Calculated properties

Task: estimate the r²SCAN result for HoCo4B4 (No. 137).
Answer: single-crystal elastic constant C11 443 GPa, single-crystal elastic constant C12 157 GPa, single-crystal elastic constant C13 116 GPa, single-crystal elastic constant C33 488 GPa, single-crystal elastic constant C44 74.1 GPa and single-crystal elastic constant C66 155 GPa

Task: estimate the r²SCAN result for Sc<sub>5</sub>Zn<sub>2</sub>Sn (I4/mcm, #140).
Answer: single-crystal elastic constant C11 141 GPa, single-crystal elastic constant C12 37.8 GPa, single-crystal elastic constant C13 52.9 GPa, single-crystal elastic constant C33 107 GPa, single-crystal elastic constant C44 57.1 GPa and single-crystal elastic constant C66 46.2 GPa

Q: What does r²SCAN give for Ba<sub>3</sub>Si<sub>4</sub> (P4<sub>2</sub>/mnm, #136)?
A: The single-crystal elastic constant C11 is 54.8 GPa, the single-crystal elastic constant C12 is 22.3 GPa, the single-crystal elastic constant C13 is 27.4 GPa, the single-crystal elastic constant C33 is 58.5 GPa, the single-crystal elastic constant C44 is 23.9 GPa and the single-crystal elastic constant C66 is 22.8 GPa.

Task: estimate the r²SCAN result for YAuO<sub>2</sub> (R-3m, #166).
Answer: single-crystal elastic constant C11 180 GPa, single-crystal elastic constant C12 67.1 GPa, single-crystal elastic constant C13 97.2 GPa, single-crystal elastic constant C33 289 GPa, single-crystal elastic constant C44 7.9 GPa and single-crystal elastic constant C14 1.0 GPa

Q: What does r2SCAN+U give for U<sub>2</sub>(C<sub>2</sub>O<sub>4</sub>)F<sub>6</sub>·2H<sub>2</sub>O (C2/c, #15)?
A: The single-crystal elastic constant C11 is 120 GPa, the single-crystal elastic constant C12 is 42.4 GPa, the single-crystal elastic constant C13 is 38.3 GPa, the single-crystal elastic constant C22 is 63.7 GPa, the single-crystal elastic constant C23 is 47.7 GPa and the single-crystal elastic constant C33 is 140 GPa.

Task: estimate the r²SCAN result for MgFeP (Pnma, #62).
Answer: single-crystal elastic constant C11 178 GPa, single-crystal elastic constant C12 45.9 GPa, single-crystal elastic constant C13 34.6 GPa, single-crystal elastic constant C22 173 GPa, single-crystal elastic constant C23 68.5 GPa and single-crystal elastic constant C33 180 GPa

Task: estimate the r²SCAN result for CaNbIr<sub>2</sub>Al (I-4m2, #119).
Answer: single-crystal elastic constant C11 170 GPa, single-crystal elastic constant C12 126 GPa, single-crystal elastic constant C13 123 GPa, single-crystal elastic constant C33 233 GPa, single-crystal elastic constant C44 31.1 GPa and single-crystal elastic constant C66 62.2 GPa

Q: What does r2SCAN+rVV10 give for Y<sub>8</sub>PdTe<sub>4</sub>Se<sub>3</sub> (R-3m, #166)?
A: The single-crystal elastic constant C11 is 117 GPa, the single-crystal elastic constant C12 is 37.4 GPa, the single-crystal elastic constant C13 is 50.3 GPa, the single-crystal elastic constant C33 is 105 GPa, the single-crystal elastic constant C44 is 52.7 GPa and the single-crystal elastic constant C14 is -21.4 GPa.